DFT results

[PET-OMAD-S (machine-learned potential)] tetragonal AlRu2Si (P4/mmm) (remark: doubtful: the cell and its end members may not have kept one structure): mixing energy relative to RuAl and RuSi in the Pm-3m structure = -62.80 meV per atom